Crystal; Space group; System; Method; Result
WMo; Amm2, No. 38; -; GGA-PBEsol; longest distance from W to its first shell of neighbours 2.726 Å
HfSnSeS₃; -; 2D sheet, +1.6% in-plane uniaxial strain perpendicular to the shortest lattice vector, other dimensions fixed; GGA-PBE; electron affinity 6.21 eV
Ga2PBr; R3m; -; LDA (VWN); calculated smallest direct gap 1.405 eV
lutetium disilicate; Fd3̄m, No. 227; +1% [110] uniaxial strain; GGA-PBEsol; "energy relative to the unstrained cell 0.990 meV/atom; uniaxial stress, positive in tension 3.376 GPa"